1. VAl12 (Im-3): DFT-HSE06 density of states within about 0.4 eV of the Fermi level 0.406 states/eV per atom
2. niobium silicide (Nb$_3$Si$_2$) (P4/mbm, tetragonal): TM density of states within about 0.4 eV of the Fermi level 0.586 states/eV per atom